Calculated properties

Crystal  Symmetry  Case  Method  Remark  Result
thermal ALD cycle Co(CO)<sub>3</sub>(NO) / purge / CH<sub>3</sub>CH(CH<sub>3</sub>)OH / purge for Co on Co(0001)  -  doses: 10 Pa for 2 s then 100 Pa for 10 s, with 5 s purges  a mean-field microkinetic model on RPBE//rev-vdW-DF2 (worse than guessing on published processes)  this model missed its lab check; the model has no sink for the precursor's carbon, so any that stays limits growth; no growth of Co; that may be false, as this functional puts deposition too far uphill  net Co GPC at 100 °C 0.00 atoms/nm²; net Co GPC at 200 °C 0.12 atoms/nm²
CO adsorbed on AlN(10-10), with one NH2 on each top Al and one H on each top N  -  coverage 1.08 per nm², intact  r2SCAN+rVV10  not checked against measurements  adsorption energy, defined as E(adsorbate/surface) − E(surface) − E(free adsorbate) -0.17 eV
zircon (O<sub>4</sub>SiZr)  -  substitutional N impurity at the O site (N<sub>O</sub>), charge +2, spin 1/2, about C1 symmetry, nucleus: Zr with 7 O at 2.02 to 2.45 Å and 1 N at 2.21 Å, 2.21 Å from the atom with the most spin  PBEsol on HSE06 geometries  a lower, rearranged state exists; the isotropic part is numerically unsure by about 3 MHz; the isotropic part lacks core polarization  isotropic hyperfine parameter a for zirconium-91 5.22 MHz
hydroxylated wurtzite ZnO(0001) surface with a bridging OH density of 5.6 nm⁻²  -  reaction O-SnI3* + H2O → O-SnI2(OH)* + HI (co-reactant's ligand exchange; following O-H* + SnI4 → O-SnI3* + HI; the grafted Sn is bonded to two O of the surface; one surface proton has also moved), 1.08 nm² surface cell  transition-state theory on RPBE//r2SCAN+rVV10  r2SCAN+rVV10 missed its lab check on barriers; other bonds change too; the barrier may be largely the molecule's release from another site; the polar slab has an unscreened field; the saddle may be that of another motion  log10(rate/s⁻¹) per free site from the gas at 1 Torr, 300 °C -14.7; log10(rate/s⁻¹) per free site from the gas at 1 Torr, 400 °C -12.2; log10(k/s⁻¹) from the adsorbed state at 100 °C -20.6; log10(k/s⁻¹) from the adsorbed state at 200 °C -13.4; log10(k/s⁻¹) from the adsorbed state at 300 °C -8.7; log10(k/s⁻¹) from the adsorbed state at 400 °C -5.3
gas-phase reaction Zn(Me-amd)2 + H2O → Zn(OH)(Me-amd) + HMe-amd  -  Me-amd: N,N'-dimethylacetamidinato  PBE0-D3(BJ)  not checked against measurements  entropy of reaction at 298 K and 1 bar 45 J/(mol K)
ordered Ga<sub>0.875</sub>Al<sub>0.125</sub>As  #216  substitutional Er impurity at the Ga site (Er<sub>Ga</sub>), ordered-alloy host, Wyckoff position 24g, coordinated by 4 As atoms (mean bond length 2.46 Å)  DD-RSH-CAM  -  only stable charge state 0.00 e
substitutional Nb_Hf defect at the (100) 180° domain wall of Pca2_1 HfO<sub>2</sub>  -  reversed-tetragonal wall with registered polar layers, Q = +1, defect located at (0, 0, 0) in the non-polar parent's cell, one defect per 51 Å² of domain wall  LDA on r2SCAN+rVV10 geometries  not checked against measurements; uncorrected for its images' field, which can attract the wall  binding energy of the defect to the domain wall, positive for attraction 0.093 eV; abs(ΔE) between the two domains 0.002 eV
hydroxylated monoclinic HfO2(-111), with 2.3 terminal OH and 2.3 bridging OH per nm²  -  gain peak (mostly the wag of CH2 bonded to C and Si) in the infrared difference spectrum (after less before, reacting groups only, field normal to the surface, 20 cm-1 line width) of the step O-H* + Si(nPr)Cl3 → O-Si(nPr)Cl2* + HCl, 1.3 nm² cell  r2SCAN+rVV10  such values missed their lab check in r2SCAN+rVV10; the product may have lower forms  ν̃_harm 1215 cm-1
TiN(001)/amorphous HfO<sub>2</sub>/TiN(001)  -  Ti atom (bonded to 5 N at 2.01 to 2.16 Å; 2.2 Å from the defect's centre; in the electrode's outer plane) at an O vacancy (2.2 Å into the amorphous HfO2 from the electrode's outer plane) in a stack  r2SCAN ΔSCF  atoms' shifts narrowly missed their lab check; one small model of the interface; the stack has a lower, rebuilt form; includes a wider rearrangement of the stack; atoms move off their sites  Fermi-level-referenced Ti 2p3/2 binding energy (calibrated with one measured line) 455.06 eV; Ti 2p core-level shift relative to the mean binding energy inside the defect-free electrode -0.12 eV
NiSi  Pnma  cleavage on the (100) plane, MnP-type structure, axes b < a < c, cut between atomic planes 0.73 Å apart, with Si outermost on both sides  r²SCAN  -  rigid-body separation energy E<sub>sep</sub> at a crack opening of 0.15 Å 0.138 J/m^2; rigid-body separation energy E<sub>sep</sub> at a crack opening of 0.3 Å 0.493 J/m^2; rigid-body separation energy E<sub>sep</sub> at a crack opening of 0.45 Å 0.969 J/m^2; rigid-body separation energy E<sub>sep</sub> at a crack opening of 0.6 Å 1.492 J/m^2; rigid-body separation energy E<sub>sep</sub> at a crack opening of 0.8 Å 2.178 J/m^2; rigid-body separation energy E<sub>sep</sub> at a crack opening of 1.05 Å 2.936 J/m^2
reaction Ru(PhEt)(chd)(g) + 7 N2H4(g) → Ru(s) + 14 HCN(g) + 16 H2(g)  -  PhEt: ethylbenzene, chd: 1,3-cyclohexadiene  RPBE//rev-vdW-DF2  this method missed its lab check, putting depositions too far uphill  electronic energy of reaction 13.85 eV; reaction free energy ΔG(T = 200 °C, p<sub>i</sub> = 1 bar for each gas) -5.51 eV; reaction free energy ΔG(T = 300 °C, p<sub>i</sub> = 1 bar for each gas) -8.62 eV; reaction free energy ΔG(T = 400 °C, p<sub>i</sub> = 1 bar for each gas) -11.78 eV
clean Si(111)(2×2), adatom–rest-atom model  -  C atom (in C2H4O2; bonded to 2 O and C, and to Si of the surface) of reacted acetic acid (inserted into a surface Si-Si bond), adsorbed at a surface density of 0.65 × 10¹⁴ per cm²  r2SCAN ΔSCF on r2SCAN+rVV10 geometries  not checked against measurements; the real surface's full reconstruction is left out; other products may be lower  C 1s binding energy shift relative to C bonded to 2 O and C in gas-phase AcOH -3.56 eV; initial-state C 1s binding energy shift with respect to C bound to 2 O and another C in gaseous AcOH -0.17 eV; final-state contribution to the C 1s core-level shift relative to C bonded to 2 O and C in gas-phase AcOH -3.39 eV